orthorhombic W2Re(001) surface in Fmmm, film 19.9 angstroms in thickness by PBE => work function 4.93 eV
tetragonal niobium arsenide(110) surface in I4_1md, film 7.3 angstroms in thickness by LDA => work function 4.33 eV
aluminum trichloride, aluminum-site cadmium in a sheet, site fraction 1/8 by LDA => work function 7.92 eV
NiCu, (101)-oriented slab, thickness ≈ 8 Å, indexed as {111} in the underlying cubic cell, Al substituted for the outermost Cu by RPBE => work function 4.64 eV
CoCuGe2 in Pmn21, (100) surface, 5.2 Å film by r2SCAN => work function 4.46 eV
Mn3Ir, (0001) film, about 8 Å thick by LDA => work function 5.08 eV
orthorhombic PtPdZn2(001) surface in Cmcm, film 8.1 angstroms in thickness by PBEsol => work function 4.67 eV
hafnium diselenide, selenium-site phosphorus in a sheet, -0.8% in-plane biaxial strain, 7.14% P doping by HSE06 => work function 6.39 eV
orthorhombic TiVSi4(010) surface in Amm2, film 7.0 angstroms in thickness by rev-vdW-DF2 => work function 4.75 eV
cubic platinum(110) surface in Fm-3m, film 20.8 angstroms in thickness by r2SCAN+rVV10 => work function 5.34 eV [measured: work function 5.53 eV (single crystal, (110) face, recommended from several methods)]
AgTiGe, (10-10)-oriented slab, about 12 Å thick, orientation given in the ordered crystal's axes, with palladium in place of the outermost silver by PBE => work function 3.76 eV
hafnium monocarbide, (110)-oriented slab, thickness ≈ 10 Å, Zr substituted for the outermost Hf by PBEsol => work function 3.37 eV
TaNb in Cmmm, (100) surface, 9.8 Å film by PBEsol => work function 3.72 eV
tetragonal TiNbO4(100) surface in I-4m2, film 3.9 angstroms in thickness by HSE03 (remark: doubtful: this k-mesh is coarse for a metal) => work function 3.87 eV
rhombohedral CoZnAsBr(11-20) surface in R3m, film 7.0 angstroms in thickness by PBEsol => work function 4.46 eV
MgCuO2 in I41/amd, (001) surface, 4.5 Å film by PBE => work function 4.72 eV